DFT results

## V2CrRh5 in Cm
r2SCAN+rVV10 results
remark: doubtful
E_rel (reference: Amm2 ordering, 100% unlike pairs): 47.76 meV/atom